Simulation summary

Ba$_{2}$Au$_{17}$ (R-3m), NM calculation / r2SCAN+rVV10 / volume: 20 Å³/atom